Simulation summary

PBEsol+D3(BJ) run on AgInS (Ima2) finished: near-Fermi-level density of states (DOS, window half-width ≈ 0.4 eV) = 0.266 states/eV per atom
DFT-r2SCAN run on PtMn (P4/mmm), +0.75% uniaxial strain along [100] (remark: doubtful: the run may have ended in a false, metastable or unconverged electronic or spin state) finished: near-Fermi-level density of states (DOS, window half-width ≈ 0.4 eV) = 0.356 states/eV per atom, largest on-site spin moment = 3.904 μB; vs expt.: unstrained PtMn (P4/mmm): ordered moment 4.3 μB (for Mn, neutron diffraction)
DFT (LDA) run on PtBr2 (Pa-3), keeping the PdBr2 lattice finished: near-Fermi-level density of states (DOS, window half-width ≈ 0.4 eV) = 0.490 states/eV per atom, polycrystalline shear modulus in the Voigt-Reuss-Hill approximation = 13.47 GPa, Hill-averaged Young's modulus = 38.80 GPa, C11 = 119.0 GPa, C12 = 102.2 GPa, C44 = 18.52 GPa
MS-B86bl run on BiO2 (I41/amd) finished: near-Fermi-level density of states (DOS, window half-width ≈ 0.4 eV) = 0.288 states/eV per atom, energy relative to the rutile phase = -3.30 meV atom⁻¹
DFT-HSE06 run on BaPt4O8 (R-3m) (remark: doubtful: a missing or small moment may come from starting with too little spin, or none) finished: near-Fermi-level density of states (DOS, window half-width ≈ 0.4 eV) = 0.402 states/eV per atom
DFT-PBEsol run on CuZrF6 (P-3) finished: near-Fermi-level density of states (DOS, window half-width ≈ 0.4 eV) = 0.276 states/eV per atom, degree of spin polarisation around EF = -97.09 %, largest on-site spin moment = 0.728 μB, energy difference ΔE with respect to the R-3 ordered configuration = 73.01 meV atom⁻¹
DFT-r2SCAN run on lacunar spinel Nb4GaS8, 4 GPa finished: near-Fermi-level density of states (DOS, window half-width ≈ 0.4 eV) = 0.473 states/eV per atom
vdW-DF2 run on Mg2Pt9Ni (P4/mmm) finished: near-Fermi-level density of states (DOS, window half-width ≈ 0.4 eV) = 0.959 states/eV per atom
DFT-r2SCAN run on La8Zn6AlTl (Fmm2) finished: near-Fermi-level density of states (DOS, window half-width ≈ 0.4 eV) = 1.006 states/eV per atom
DFT-r2SCAN run on TaNb3As4Se4 (C2), at 2.5 GPa finished: near-Fermi-level density of states (DOS, window half-width ≈ 0.4 eV) = 0.542 states/eV per atom
DFT-PBEsol run on LaCe2Fe3Ge9 (Fmm2), under biaxial strain of +1.5% in the (001) plane, other dimensions fixed finished: near-Fermi-level density of states (DOS, window half-width ≈ 0.4 eV) = 1.469 states/eV per atom, energy relative to the unstrained structure = 6.399 meV atom⁻¹, average in-plane stress (σxx + σyy)/2 (tensile > 0) = 3.620 GPa
DFT-PBEsol run on Ni4CuAgIn6 (P2/m), +2.4% uniaxial strain along [100] finished: near-Fermi-level density of states (DOS, window half-width ≈ 0.4 eV) = 0.454 states/eV per atom, energy relative to the unstrained structure = 4.040 meV atom⁻¹, longitudinal stress in uniaxial tension (+) or compression (−) = 2.754 GPa
DFT-PBEsol run on PdCo2PtGe2 (Amm2), 4.5 GPa finished: near-Fermi-level density of states (DOS, window half-width ≈ 0.4 eV) = 0.748 states/eV per atom, largest on-site spin moment = 1.174 μB
DFT (LDA) run on C14 Laves phase TiCr2 finished: near-Fermi-level density of states (DOS, window half-width ≈ 0.4 eV) = 0.792 states/eV per atom
DFT-r2SCAN run on PdPb (Pnma), on the lattice of PdSn finished: near-Fermi-level density of states (DOS, window half-width ≈ 0.4 eV) = 0.291 states/eV per atom
DFT (LDA) run on Sn3Cd3Se2Te4 (Cm) finished: near-Fermi-level density of states (DOS, window half-width ≈ 0.4 eV) = 0.215 states/eV per atom
rev-vdW-DF2 run on WVSSe2Te (P3m1) finished: near-Fermi-level density of states (DOS, window half-width ≈ 0.4 eV) = 0.404 states/eV per atom, degree of spin polarisation around EF = -18.42 %, largest on-site spin moment = 0.852 μB
DFT-PBEsol run on TiGe2 (Pnma), keeping the WGe2 lattice (remark: doubtful: a control may not isolate what it is meant to, or may not be quite as described) finished: near-Fermi-level density of states (DOS, window half-width ≈ 0.4 eV) = 0.414 states/eV per atom
rSCAN run on NbSnSi6C4Ge4 (Amm2) finished: near-Fermi-level density of states (DOS, window half-width ≈ 0.4 eV) = 0.337 states/eV per atom
DFT-PBEsol run on Zr8In4GaSn3 (I4/mmm) (remark: doubtful) finished: near-Fermi-level density of states (DOS, window half-width ≈ 0.4 eV) = 0.605 states/eV per atom
DFT-r2SCAN run on Nb8CuNi3In12 (R-3m) finished: near-Fermi-level density of states (DOS, window half-width ≈ 0.4 eV) = 0.498 states/eV per atom
optB88-vdW run on ScTiNi (Pnma) finished: near-Fermi-level density of states (DOS, window half-width ≈ 0.4 eV) = 0.912 states/eV per atom
DFT-PBEsol run on Cu2HgPbS3Se (Cm) finished: near-Fermi-level density of states (DOS, window half-width ≈ 0.4 eV) = 0.373 states/eV per atom
r²SCAN+D3(BJ) run on Zr2NbReS8 (Imm2) (remark: doubtful: the average over energy may be far from the value at the Fermi level itself, and can even change the other way) finished: near-Fermi-level density of states (DOS, window half-width ≈ 0.4 eV) = 0.302 states/eV per atom